HSE06 (partly with r2SCAN force constants) + T-matrix and Boltzmann transport run on GaInO4Zn (R3m), Sb_{In} center, ordered host, 1×10²⁰ defects per cm³ in charge state +2, excluding free-carrier scattering (remark: the same calculation in r2SCAN missed its lab check on dopants that give free carriers; the real, disordered material conducts heat much less well) finished: average phonon-defect scattering rate at 0.5 THz due to the mass difference only = 5.3e-05 ns⁻¹, average phonon-defect scattering rate at 1 THz due to the mass difference only = 0.00086 ns⁻¹, average phonon-defect scattering rate at 1.5 THz due to the mass difference only = 0.0051 ns⁻¹, average phonon-defect scattering rate at 2 THz due to the mass difference only = 0.018 ns⁻¹, average phonon-defect scattering rate at 3 THz due to the mass difference only = 1.9 ns⁻¹, average phonon-defect scattering rate at 4 THz due to the mass difference only = 0.44 ns⁻¹